Computed values

Crystal; System; Functional; Remark; Ru 3d5/2 binding energy (referenced to the Fermi level, calibrated to one measured line) [eV]; ΔEB(Ru 3d5/2) relative to the substrate line [eV]
bare Ru(0001); "surface Ru atom (bonded to 9 Ru, and to Cl and W of the adsorbate; 0.1 Å above the adsorbate-free surface's top heavy atom; one of 2 alike) beside reacted WCl6 (split into Cl4W (on Ru) and 2 × Cl (on Ru)), coverage 0.99 per nm²"; RPBE ΔSCF on r2SCAN+rVV10 geometries; "its lab check passed, but had no case like this; other products may be lower"; 279.75; -0.25